Calculated properties

[GGA-PBE] CaCdF4 (P4/mmm, No. 123), -0.8% biaxial strain parallel to (100): hole mass (harmonic mean over directions) = 2.024 m_e, energy relative to the unstrained cell = 1.007 meV/atom, mean in-plane stress, positive in tension = -1.025 GPa
[GGA-PBE] MnFe3Pt2Pd2 (Pmmm, No. 47): density of states within about 0.2 eV of the Fermi level = 1.082 states/eV per atom, spin polarisation near the Fermi level = -44.34 %, largest spin moment on one atom = 3.267 μB
[PBE+rVV10L] Bi3SbTe6 (Pm, No. 6): computed band gap = 0.15 eV
[r²SCAN] HfTe2 (Fd-3m, No. 227): volume = 32.0 Å³/atom
[rev-vdW-DF2] Mn2PBr (R3m, No. 160), at 1.5 GPa: mean Fermi velocity = 2.097 10⁵ m/s, largest spin moment on one atom = 3.387 μB
[GGA-PBEsol] Li2TaNbO6 (R3), +1.6% uniaxial strain along [0001]: hole mass (harmonic mean over directions) = 1.786 m_e
[SevenNet-0 (machine-learned potential)] RuVSi4 (P4/mmm): lowest optical phonon at the zone centre (negative if imaginary) = 147.5 cm⁻¹
[PBE+U] MnNb2O7 (Cm, No. 8): largest spin moment on one atom = 3.290 μB